compound, symmetry, system, method, remark, total magnetic moment change ΔM upon vacancy formation [Bohr magnetons]
olivine MgFeSiO4, -, V(Fe)^0 center, r2SCAN+U, -, 6
LiBiTe2, R-3m, neutral Bi vacancy, r2SCAN+rVV10, -, 0.00
CaPt6Ga4, "P-6m2, no. 187", V(Ga)^0 center, r2SCAN meta-GGA, -, 0.00
MgHgCd2Te4, I-42m, neutral Cd vacancy, r2SCAN+rVV10, -, 0.00
Sc5Rh2In4, "Pbam, no. 55", V(Sc)^0 center, r2SCAN meta-GGA, -, 0.00
La5Mo2O12, "C2/m, no. 12", V(O)^0 center, r2SCAN meta-GGA, -, 0.00
Pr3Pt3Sb4, "I-43d, no. 220", V(Sb)^0 center, r2SCAN meta-GGA, 4f moments left out, 0.00
Mn5V4O12, "C2/c, no. 15", v(V)^0 center, r2SCAN+U, -, 1